At the DFT-r2SCAN level, zirconium molybdenum oxide (Zr2MoO6) (P-1) (nonmagnetic calculation) shows a formation energy per atom of -3.1 eV/atom. According to DFT-r2SCAN, scandium titanium tantalum carbide (Sc17Ti4Ta4C21) (P-1) has a formation energy per atom of -0.7 eV/atom. At the r²SCAN+rVV10 level, LaAcO2(O2) (C2/m) shows a formation energy per atom of -3.2 eV/atom. At the DFT-r2SCAN level, lithium magnesium oxide (Li2MgO2) (P-3m1) shows a formation energy per atom of -2.4 eV/atom. According to DFT-r2SCAN, B1 Co6 P3 Pt18 (P4/mmm) has a formation energy per atom of -0.2 eV/atom. According to HSE06+D3, bytízite (Cu3SbSe3) has a formation energy per atom of -0.2 eV/atom. In experiments on it, the formation enthalpy is -164 kJ/mol, or -0.2428 eV/atom (298 K, EMF). At the DFT-r2SCAN level, the Cs-Rb compound CsRb3 (P63/mmc) shows a formation energy per atom of 0.0 eV/atom. According to DFT-r2SCAN, calcium lutetium germanide (Ca3Lu2Ge5) (Pbcm) has a formation energy per atom of -0.8 eV/atom. At the DFT-r2SCAN level, calcium nickel germanide (CaNiGe3) (Pm-3n) shows a formation energy per atom of -0.3 eV/atom. At the HSEsol level, Ge1 O4 Zn2 (I-42d) shows a formation energy per atom of -1.7 eV/atom. According to DFT-r2SCAN, I12 O7 Pb7 Ti3 (P-3) has a formation energy per atom of -1.6 eV/atom. According to DFT-r2SCAN, the Mn-Ni-Zn-Bi compound Mn16Ni3ZnBi8 (P422) has a formation energy per atom of -0.1 eV/atom.